Computed values

## sixth transition state in the aqueous cleavage of the Si-N bond of Si(NH2)3-N(SiH3)2 (a cluster model of silicon nitride) by acid hydrolysis with H3O⁺, 3 further explicit waters, etchant at 1 mol/L, associative path; at this point: Si-N breaks
B3LYP-D4/C-PCM results
Si-N distance (bond to the leaving group): 2.546 Å
magnitude of the imaginary frequency: 108 cm-1

## transition state of the first step of aqueous silicon–nitrogen bond cleavage by HF₂⁻ in the silicon nitride model compound Si(NH₂)F₂–NH₂, 3 further explicit waters, etchant at 1 mol/L, associative path; at this point: Si-F forms
B3LYP-D4/C-PCM results
Si-N distance (bond to the leaving group): 1.694 Å
magnitude of the imaginary frequency: 34 cm-1
Si-F distance (forming bond): 3.016 Å
angle between the forming bond and the bond to the leaving group: 68 degrees

## second intermediate in the aqueous cleavage of the Si-N bond of Si(NH2)F2-NH2 (a cluster model of silicon nitride) by HF with H3O⁺, 3 further explicit waters, etchant at 1 mol/L, its parts already together, associative path; at this point: adduct
B3LYP-D4/C-PCM results
Si-N distance (bond to the leaving group): 1.948 Å

## intermediate in the aqueous cleavage of the Si-N bond of Si(NHSiH3)3-NH2 (a cluster model of silicon nitride) by water (helped by HF), 3 further explicit waters, etchant at 1 mol/L, associative path; at this point: adduct
B3LYP-D4/C-PCM results
Si-N distance (bond to the leaving group): 2.081 Å
Si-O distance (new bond): 1.762 Å
angle between the new bond and the bond to the leaving group: 177 degrees

## the second transition state in the aqueous cleavage of the Si-N bond of Si(OH)-NH at a corner of the cage Si4(NH)6, whose other corners bear H (a cluster model of silicon nitride) by H3PO4, 3 further explicit waters, etchant at 1 mol/L, associative path; at this point: Si-N breaks
B3LYP-D4/C-PCM results
Si-N distance (bond to the leaving group): 2.377 Å
magnitude of the imaginary frequency: 103 cm-1

## the fifth transition state in the aqueous cleavage of the Si-N bond of Si(OSiH3)2(NH2)-NHSiH3 (a cluster model of silicon oxynitride) by F⁻, 3 further explicit waters, etchant at 1 mol/L, associative path; at this point: H transfer
B3LYP-D4/C-PCM results
Si-N distance (bond to the leaving group): 2.031 Å
magnitude of the imaginary frequency: 834 cm-1

## gas-phase reaction Si(CH3)3(N(CH3)2) + Si(NH2)(OSiH3)3 → Si(CH3)3(NH2) + Si(OSiH3)3(N(CH3)2), second reactant: a molecular model of an amino group on oxide; surface modeled: silicon oxynitride
ωB97X-D3(BJ) results
Si-N distance (new bond in the first product): 1.73 Å
Si-N Mayer bond order (new bond in the first product): 1.15
Hirshfeld charge on the Si in the first product: 0.41 e
Si-N distance (new bond in the second product): 1.69 Å
Si-N Mayer bond order (new bond in the second product): 1.21
Hirshfeld charge on the Si at the reaction site in the second product: 0.57 e

## product complex of the gas-phase silylation Cu(Me-amd) + Si2H6 → Cu(SiH3) + SiH3N(C(CH3)(NCH3))(CH3), singlet; Me-amd: N,N'-dimethylacetamidinate
ωB97X-D3(BJ) results
Si-N distance (bond that the reaction forms): 1.77 Å
Si-N Mayer bond order (bond that the reaction forms): 0.97

## the sixth intermediate in the aqueous cleavage of the Si-N bond of Si(NH2)F2-NHSiH3 (a cluster model of silicon nitride) by F⁻, 3 further explicit waters, etchant at 1 mol/L, associative path; at this point: adduct
B3LYP-D4/C-PCM results
Si-N distance (bond to the leaving group): 2.050 Å
Si-O distance (new bond): 1.752 Å
angle between the new bond and the bond to the leaving group: 89 degrees

## fourth intermediate in the aqueous cleavage of the Si-N bond of Si(NH2)F2-NHSiH3 (a cluster model of silicon nitride) by H3PO4, 3 further explicit waters, etchant at 1 mol/L, associative path; at this point: adduct
B3LYP-D4/C-PCM results
Si-N distance (bond to the leaving group): 1.947 Å

## second transition state of NH₃-aided water attack on the silicon nitride model cluster Si(NHSiH₃)₂(OH)-NHSiH₃ in aqueous solution (Si–N cleavage pathway), 3 further explicit waters, etchant at 1 mol/L, associative path; at this point: H transfer
B3LYP-D4/C-PCM results
Si-N distance (bond to the leaving group): 1.746 Å
magnitude of the imaginary frequency: 710 cm-1

## second transition state in the aqueous cleavage of the Si-N bond of Si(NH2)3-NHSiH3 (a cluster model of silicon nitride) by H3PO4 with H3O⁺, 3 further explicit waters, etchant at 1 mol/L, its parts already together, associative path; at this point: H transfer
B3LYP-D4/C-PCM results
Si-N distance (bond to the leaving group): 1.712 Å
magnitude of the imaginary frequency: 824 cm-1